Simulation summary

CeMgInBr6 (space group No. 163)
functional: r2SCAN+U
cerium site moment: 1.01 μ_B

NaCuMnTe3 (space group No. 11)
functional: r2SCAN+rVV10
copper site moment: -0.04 μ_B
manganese site moment: 3.83 μ_B